| Crystal | Symmetry | Case | Theory | Remark | Result |
|---|---|---|---|---|---|
| hydroxylated monoclinic ZrO2(-111), with 4.5 bridging OH per nm² | - | ordered monolayer of the silanetriol C8H20O3Si (O-H* + R-Si(OH)3 → O-Si(OH)2R* + H2O, R = octyl) | optB88-vdW on rev-vdW-DF2 geometries | not checked against measurements; the silanes aren't cross-linked; a small difference, which magnifies errors; at one density or more, includes a rearrangement of the surface; at one density or more, protons moved, so the layer isn't quite the equation's product | reaction energy ΔEr per molecule inserted into the monolayer (from 2.25 to 4.51 molecules/nm², negative if downhill) -1.5 eV |
| atomic H adsorbed on Mo(321) precovered with 1.2 PhEt per nm² | - | 1.67 nm² cell, PhEt: ethylbenzene | rev-vdW-DF2 | this method missed its lab check on clean surfaces; the clean surface's cell may differ in width | ΔΔE_ads vs. clean surface (positive = weaker binding) -0.02 eV |
| oxygen vacancy in amorphous indium–gallium–zinc oxide (In:Ga:Zn atomic ratio 3:1:1) | - | EF − E_CBM = 0, Δμ = 0 with respect to ½O2 | r2SCAN | a learned potential made the glass; not checked against measurements | sample-to-sample standard deviation of the sum of the lowest formation energy and the long-range migration barrier, charge state +2 0.27 eV |
| ordered Hf0.5Zr0.5O2 | Pc, #7 | W_Hf–V_O center, polar orthorhombic phase, Hf and Zr in alternate (001) planes, charge 0, spin 1, on the O site with 2 Hf and 2 Zr at a mean 2.19 Å, about C1 symmetry, nucleus: Hf with 7 O at 2.05 to 2.25 Å, 3.49 Å from the atom with the most spin | HSE06 | - | ∫(ρ↑ − ρ↓) dV over the atom's Voronoi cell 0.004 electrons; d-projected spin magnetization within the atom's PAW sphere 0.003 electrons |
| reaction H2O + Ge(OH)(GeH3)2(OGeH3) → GeH3(OH) + Ge(OH)2(GeH3)2 in aqueous solution | - | solutes in molecular (undissociated) form, 1 M in pure water, implicit solvation only | LC-ωPBE-D3(BJ)/SMD//B3LYP-D4 | checked against only a few measurements | ΔrG(25 °C) -2.8 kJ mol⁻¹ |
| cleavage of the Si-H bond of SiH(GeH3)2-H (a cluster model of SiGe) by HF2⁻ with NH4⁺ in aqueous solution | - | microsolvated by 3 additional H2O, c(preassociated etchant) = 1 mol/L, associative path | ωB97M-V/C-PCM//B3LYP-D4 | this method missed its lab check | relative Gibbs energy of the pre-reactive complex (25 °C, separated reactants as zero) 47.3 kJ mol⁻¹; Gibbs free energy of the first transition state (Si-F bond formation and 2 H transfers) relative to the separated reactants at 25 °C 81.1 kJ mol⁻¹; relative Gibbs energy of the intermediate adduct (25 °C, separated reactants taken as zero) 64.9 kJ mol⁻¹; Gibbs energy change from the separated reactants to transition state 2 (Si–H bond scission accompanied by hydrogen transfer) at 25 °C 90.6 kJ mol⁻¹; ΔGPC relative to isolated reactants (T = 25 °C) -42.9 kJ mol⁻¹ |
| wurtzite GaN | P63mc | Mn on Ga's site next to S on N's site, charge 0, spin 5/2, about Cs symmetry, nucleus: Ga with 3 N at 1.91 to 1.92 Å and 1 S at 2.23 Å, 3.72 Å from the atom with the most spin, mean of 2 alike | HSE06 | - | CQ(⁶⁹Ga) 34.4 MHz; η 0.05; ∫(ρ↑ − ρ↓) dV over the atom's Voronoi cell 0.007 electrons; atomic s spin population ρs (PAW sphere) 0.001 electrons; PAW-sphere p spin population of the atom 0.002 electrons; d-projected spin magnetization within the atom's PAW sphere 0.002 electrons |
| amorphous In-Ga-Zn oxide (In:Ga:Zn = 5:1:3) | - | O atom (bonded to 1 In and 3 Zn; 3.59 Å from the defect) at an O vacancy with one H 3.7 Å away (charge +1; as H on metal; the missing O was bonded to 3 In and 1 Zn; the metals nearest to the vacant site are Zn at 1.6 Å, In at 2.1 Å, In at 2.6 Å, Zn at 3.0 Å and In at 3.0 Å) | r2SCAN | such values missed their lab check; a learned potential made the glass | ¹⁷O QCC (C_Q) 2.87 MHz; quadrupole asymmetry parameter η 0.74 |